Calculated properties

## 21R-SiC in R3m
SevenNet-0 (machine-learned potential) results
energy per atom referenced to form 1 in space group P63mc: 0.24 meV/atom

## 4H-zinc sulfide, initial space group P63mc, form 2
PBE results
remark: doubtful: it includes the strain energy of another functional's geometry
energy per atom referenced to form 1 in space group P63mc: 0.50 meV/atom